compound & space group & theory & mean Cu-site bond distance (CN = 2) [Å] \\
\hline
CuBO₂ & C2/m, #12 & DFT (PBEsol) & 1.877 \\
HgCu₂SiSSe₃ & Cm, #8 & r2SCAN meta-GGA & 2.347 \\